[HSE06+D3] HgCd(SH)SCl in P21/m: formation energy = -0.55 eV/atom
[r2SCAN+U] Mg4NiO5 in Ama2: shear modulus G = 84 GPa, Young's modulus E = 215 GPa
[DFT-r2SCAN] Hf3Si2N2 in P63/mmc: shear modulus G = 109 GPa, Young's modulus E = 277 GPa
[r2SCAN+rVV10] TlBH4 in F-43m: shear modulus G = 8 GPa, Young's modulus E = 22 GPa
[DFT-r2SCAN] LaCdB5O10 in P21/c, (10-2) surface: H adsorption energy at an anion site = 0.64 eV
[the study of doping limits (r2SCAN+rVV10, against HSE06's band edges)] In2(CN2)3 in R-3c: p-type pinning level E_pin − E_VBM = 1.37 eV, n-type Fermi-level pinning position below the conduction band edge = -0.32 eV
[DFT-PBEsol] AgBi2O6 in P42/mnm (remark: the magnetic order is undecided): max. atomic moment = 0.17 μ_B, μ_0M_s = 0.04 T, absolute DOS spin polarization at EF = 33 %, energy of the lowest non-ferromagnetic order relative to the ferromagnetic state = 2 meV per magnetic atom
[DFT-HSE06] K3AgMg4(AsO4)2(PO4)2·4H2O in P1: theoretical E_gap = 4.78 eV
[DFT-r2SCAN] LiSrBeO(BO3) in P31c: theoretical E_gap = 4.41 eV
[DFT-r2SCAN] MgPt4Ga in I4/mmm, (001)-oriented surface: work function φ = 4.68 eV
[DFT-PBEsol] Lu2O2Te in P21/m: shear modulus G = 33 GPa, Young's modulus E = 89 GPa
[r2SCAN+rVV10] ordered Rb2Te0.5Se0.5 in P21/m: total magnetic moment per atom = 0.00 μ_B/atom
[DFT-r2SCAN] KCuHfSe3 in P21/m, (001)-oriented surface: surface energy per unit area = 0.33 J/m^2
[r2SCANh] PdSb32O47 in P1: average volume per atom = 17.3 Å3/atom
[DFT-r2SCAN] cubic lanthana in Ia-3: shear modulus G = 43 GPa, Young's modulus E = 114 GPa
[DFT-r2SCAN] Ni3Sb in P-4m2: shear modulus G = 33 GPa, Young's modulus E = 85 GPa
[r2SCAN+rVV10] NaLi3TiTeSe3 in P212121: total magnetic moment per atom = 0.00 μ_B/atom
[r2SCAN+rVV10] MgCrO4 in C2/m, (001) surface, no spin: surface energy per unit area = 0.58 J/m^2
[DFT-HSE06] Nd2Si2O7 in P-1 (remark: 4f moments left out): total magnetic moment per atom = 0.00 μ_B/atom
[DFT-HSE06] LiSiAsSe in Pca21: theoretical direct gap Eg^dir = 3.12 eV, theoretical band gap including spin-orbit coupling = 2.51 eV
[PBE0] Sr2HfO4 in P42/ncm: theoretical E_gap = 6.16 eV
[DD-r2SCANH with spin-orbit coupling] ZnSiN2 in P41212: Eg^dir − Eg (DD-r2SCANH) = 0.00 eV
[DFT-r2SCAN] Cu2W4O13 in P-1: shear modulus G = 23 GPa, Young's modulus E = 59 GPa
[DFT-r2SCAN] Ni4ZnGa6Ge2 in R-3m, (01-12)-oriented surface, another cut, no spin: surface energy per unit area = 0.99 J/m^2